r²SCAN-D4//ωB97X-D3(BJ) run on the gas-phase dissociative ionization e⁻ + Rh(hfac)(CO) → Rh(CO) + hfac⁺ (rearranged) + 2 e⁻, hfac: hexafluoroacetylacetonato (remark: not checked against measurements) finished: thermochemical threshold E_th(0 K) = 13.99 eV
optB86b-vdW run on an antiparallel bilayer of HfSe2 sliding from AbC AcB to AbC BaC stacking, at -2% biaxial strain, sites lettered from the bottom, anions in capitals (remark: not checked against measurements; rough, as the gap is nearly or fully closed; sensitive to the choice of valence shells) finished: binding energy between the layers = 22.12 meV Å⁻², interlayer sliding barrier = 12.57 meV per unit cell, lateral sliding barrier divided by the in-plane cell area = 1.087 meV Å⁻², maximum interfacial shear stress between the sliding layers = 259 MPa
B2GP-PLYP-D3(BJ)//ωB97X-D3(BJ) run on MoOBr3 → MoBr3 + O (gas phase) (remark: not checked against measurements) finished: bond dissociation energy (BDE) at 0 K = 6.44 eV
DFT (r2SCAN) run on cubic CoSi2 (Fm-3m), tungsten replacing silicon finished: QTAIM atomic charge q(W) = 0.87 e, μ(W) = 0.0 Bohr magnetons, Ω_rel = 6.3 Å^3, closest W-Co contact = 2.32 angstrom, closest W-Si contact = 2.69 angstrom
harmonic transition-state theory on r²SCAN+rVV10//rev-vdW-DF2 run on reaction Ti(CH3CH(CH3)O)(NH2)* → Ti(CH3CH(CH3)O)(NH)* + H* on N/Ti-terminated TiN(100) (remark: the same calculation in rev-vdW-DF2 missed its lab check on barriers; the barrier may be too low, as DFT didn't follow the whole path) finished: log10 k_fwd (s⁻¹) at 200 °C = 4.9, log10 k_fwd (s⁻¹) at 300 °C = 6.3, log10 k_fwd (s⁻¹) at 400 °C = 7.3, log10 of the reverse rate constant in s⁻¹ at 300 °C, per site at unit coverages = 10.1
ωB97M-V/SMD//B3LYP-D4 with no outer waters run on aqueous [Ni(NO2)(H2O)4]⁺, distorted octahedral, triplet, ligand bound by 2 O; ligand, in any protonation state: nitrite finished: Wiberg bond index between Ni and the ligand O atom = 0.19, lowest Ni–OH2 Wiberg bond index = 0.16, highest Wiberg bond index (WBI) between Ni and a coordinated water molecule = 0.17
optB88-vdW//r²SCAN+rVV10 run on bare Mo(110), reaction TiCl4 → TiCl2* + Cl* + Cl* (in which further bonds part too), 1.12 nm² cell (remark: r2SCAN+rVV10 missed its lab check on barriers; a higher saddle may lie on the way; an unconfirmed saddle; the saddle may be that of another motion) finished: ΔE‡ relative to the separated reactants = -3.60 eV, greatest barrier out of a local minimum on the reaction path = 0.01 eV
optB88-vdW//rev-vdW-DF2 run on CH3CCHC bound to the Si-terminated (210) face of HfSi (unit cell with b < c < a) (remark: the same calculation in rev-vdW-DF2 missed its lab check) finished: E_f (vs. CH4(g), H2(g)) = 3.64 eV
HISS run on N_O in amorphous In-Zn oxide (In:Zn = 5:1), E_F at CBM, vs. ½N2 and ½O2, original O-site coordination: 1 Zn (2.07 Å) + 3 In (2.16, 2.19, 2.33 Å) (remark: a learned potential made the glass; not checked against measurements, and a related check on crystals missed; one site in one model; includes a lasting rearrangement of the glass) finished: formation energy at charge +1 = 5.62 eV
ωB97X-D3(BJ) run on vapor-phase oxidative addition (OA) step IrCl(CO)2 + SiH4 → IrH(SiH3)Cl(CO)2 finished: product Si-H distance for the bond that was broken = 2.26 angstrom, product Mayer bond order for the broken silicon–hydrogen bond = 0.17, r_Ir–Si (new bond, product geometry) = 2.34 angstrom, product Mayer bond order for the newly created Ir–Si bond = 0.97, r_Ir–H (new bond, product geometry) = 1.58 angstrom, product Mayer bond order for the newly created Ir–H bond = 0.75
r²SCAN+rVV10 run on SiO2 (amorphous, dried, strained exposed Si, 1.4 free OH/nm²), MoO2Cl2 adsorbed on a full inhibitor layer of (dimethylamino)trimethylsilane (bound by SiMe3(NMe2) → SiC3H9* + C2H6N*; 0.7 per nm²), 1.45 nm² surface unit cell (remark: not checked against measurements; one patch of a glass that a learned potential made; the slab has a lower form) finished: adsorption energy for molecular (undissociated) adsorption, negative if favourable = -0.87 eV
DFT (r2SCAN) run on Fd-3m Ge_(1−x)Te_x with x = 1.85% (8.1×10²⁰ substitutional Te atoms per cm³), periodic array of neutral dopants, at the undoped r2SCAN lattice, conduction band edge taken at L (remark: not checked against measurements) finished: (E_F − E_CBM)_SOC − (E_F − E_CBM)_noSOC for the rigid-band pristine host with the same number of electrons = 0.000 eV
r²SCAN+rVV10 run on H-adsorbed Si(111) (θ = 10.4 H/nm², clean starting surface: 2×2 with adatoms and rest atoms), surface unit cell of 1.53 nm² (remark: a rebuilt layer, which a real surface needn't reach) finished: mean Bader charge of added H bonded to 1 Si = -0.67 e, r(H-Si), average bond length for added H atoms bonded to 1 Si = 1.492 angstrom
B2GP-PLYP-D3(BJ)//ωB97X-D3(BJ) run on gas-phase dissociation BH2(OSiMe3) → BH2 + OSiMe3 (remark: not checked against measurements) finished: bond dissociation energy (BDE) at 0 K = 6.54 eV
r²SCAN with HSE06 band edges run on monoclinic WO3 (P21/c), ruthenium replacing tungsten (remark: a lower state may be missing; a further charge may be stable) finished: minimum stable charge q_min = -4 e
HSE06 on r²SCAN geometries run on amorphous InGaZnO4 (cooled at 270 K/ps), O atom (bonded to 1 In, 1 Ga and 1 Zn; 3.46 Å from the defect) at interstitial H (charge -1; as a hydroxyl; nearest metals Zn at 2.5 Å, Ga at 2.6 Å, Zn at 2.6 Å, Ga at 2.8 Å and In at 2.8 Å) (remark: such values missed their lab check; a learned potential made the glass; it may ionize in a larger cell; metals trap two of the electrons, and in HSE06 such forms are almost never as stable as charge +1) finished: ¹⁷O QCC (C_Q) = 5.37 MHz
r²SCAN+rVV10 run on (0001) surface of β-Si3N4 terminated by NH2 (6.0 nm⁻²) and NH (6.0 nm⁻²), etch step (*N)2(*NH)SiF + H2O(g) → (*N)2SiF(OH)···*NH2 (H2O adding across the Si-N back bond (to *NH); biaxially strained by +2%), 1.56 nm² supercell (remark: charges from the smooth valence density) finished: sum of the Bader charges of the atoms from the gas phase at the TS = -0.17 e, total Bader charge of the gas-derived atoms in the adsorbed product state = -0.31 e
HSE06 on r²SCAN+rVV10 geometries run on unsupported (100) nanosheet comprising 6 cationic layers of orthorhombic Pca21-HfO2, polar axis along c, 1 NH3 adsorbed on each surface per 25 Å² cell (remark: this method missed its lab check; sensitive to the arrangement of H; the k-mesh can miss a band edge) finished: bulk-referenced IP of the surface with the higher vacuum energy = 7.47 eV, IE from the bulk valence band edge (lower-E_vac face) = 6.24 eV
ωB97M-V//ωB97X-D3(BJ) run on reactant complex of the gas-phase protolysis MoH2Cp2 + CH3OH → MoH(CH3O)Cp2 + H2, spin singlet (remark: not checked against measurements) finished: 298 K enthalpy referenced to the isolated reactants = -29.2 kJ mol⁻¹
ωB97X-D3(BJ) run on gaseous EtSH, name: ethanethiol finished: C–H bond length = 1.093 angstrom, R_C–C = 1.522 angstrom, C–S bond length = 1.813 angstrom, S–H bond length = 1.339 angstrom
r²SCAN+rVV10 run on adsorbed CH3CO2H on the bare (110) facet of InP, adsorbed without dissociation, 0.68/nm² finished: distortion energy of the surface on adsorption = 0.08 eV, molecular deformation energy on adsorption = 0.11 eV, adsorbate-surface interaction energy relative to the deformed fragments = -1.33 eV, nonlocal vdW term of the adsorption energy = -0.23 eV
r²SCAN+rVV10 run on layered hexagonal (held flat) Al0.75Sc0.25N with La on 16.7% of the cation sites, stress-free, one quasi-random Al28Sc12La8N48 cell finished: Q_Bader(Al), mean = 2.48 e, Q_Bader(La), mean = 1.79 e, Q_Bader(Sc), mean = 1.88 e, Q_Bader(N), mean = -2.22 e
B2GP-PLYP-D3(BJ)//ωB97X-D3(BJ) run on gas-phase ion-pair formation e⁻ + Ru(MeCp)H → RuH⁺ + MeCp⁻ + e⁻ (remark: not checked against measurements; a ground state's spin is unsure) finished: thermochemical threshold E_th(0 K) = 10.63 eV
DFT (r2SCAN) run on a-In-Ga-Zn-O (In:Ga:Zn = 1:3:6) containing an O_i defect, at a site where it rests at charge 0 as a peroxide ion, with O bonded to Ga at 2.25 Å, In at 2.27 Å, and O bonded to Ga at 1.92 Å, Zn at 2.03 Å, Zn at 2.27 Å, Fermi level at the conduction band minimum, against ½O2 (remark: a learned potential made the glass; not checked against measurements, and a related check on crystals missed; one site in one model) finished: formation energy at charge 0 = 0.61 eV, formation energy at charge -2 = -0.78 eV